Compound	Case	Method	Remark	Result
F at a subsurface interstitial site of the Al/Ir-terminated IrAl(110) surface	most favorable subsurface site in the 2.15–4.3 Å depth range for the most weakly adsorbed atom at a coverage of 9.8 F atoms per nm² (5 per supercell), the rest left on the surface	RPBE on rescaled rev-vdW-DF2 geometries	the same calculation in rev-vdW-DF2 missed its lab check on pure metals; the layer reconstructs the surface, and other reconstructions may be lower; a whole plane shifted sideways, so it may depend on the slab's size; metastable, as a structure with a displaced host atom lies over 1 eV lower	relative energy vs. surface F 4.88 eV
amorphous phase of In-Ga-Zn-O with 10:1:1 cation stoichiometry	O atom (bonded to 4 In at 2.08 to 2.26 Å), defect-free quenched configuration #2	HSE06 on r2SCAN geometries	such values missed their lab check; a learned potential made the glass	electric quadrupole coupling constant C_Q of the O-17 nucleus -2.90 MHz
otherwise Cl-covered Ge(001) with a (2×1) reconstruction	reaction BH3(g) → BH2* + H* (dissociative adsorption) at the two atoms of one dimer (bare Ge and bare Ge), 2.56 nm² surface cell	RPBE//r2SCAN+rVV10	not checked against measurements	E_ads of the unreacted molecule (negative = bound) -0.79 eV
the gas-phase reaction Sr(EtCp)2 → Sr(EtCp) + EtCp	-	ωB97M-V//PBE0-D3(BJ)	not checked against measurements	bond-breaking enthalpy at 298 K 378.2 kJ/mol; Gibbs energy change on reaction at 298 K and 1 bar 322 kJ/mol; Gibbs energy change on reaction at 500 K and 1 bar 280 kJ/mol; Gibbs energy change on reaction at 700 K and 1 bar 238 kJ/mol